r2SCAN + a Boltzmann-Landauer line model run on a polycrystalline fcc Rh interconnect line with a 0.5 nm nonconducting liner, trench twice as deep as wide, 295 K, diffuse walls, grains as long as the conductor is wide (remark: not checked against measurements; some of the line model's inputs missed their lab checks; the comparison may favor copper; the functionals differ widely on the bulk resistivity) finished: resistance relative to a 2 nm-lined Cu line at a trench width of 10 nm = 0.613, resistance relative to a 2 nm-lined Cu line at a trench width of 20 nm = 1.13, resistance relative to a 2 nm-lined Cu line at a trench width of 50 nm = 1.75
r2SCAN + a Boltzmann-Landauer line model run on polycrystalline θ-CuAl2 interconnect line with no liner, trench depth = 2 × width, 295 K, diffuse wall scattering, grains as long as the line is wide (remark: not checked against measurements; some of the line model's inputs missed their lab checks; the comparison may favor copper; the grain boundaries' resistance may not be converged) finished: resistance relative to a 2 nm-lined Cu line at a trench width of 10 nm = 0.940, resistance relative to a 2 nm-lined Cu line at a trench width of 20 nm = 1.73, resistance relative to a 2 nm-lined Cu line at a trench width of 50 nm = 2.46